DFT results

Within AM05, CuPdAu7 [P-31m] is found to have a DOS near EF (about ±0.4 eV) of 0.360 states/eV per atom.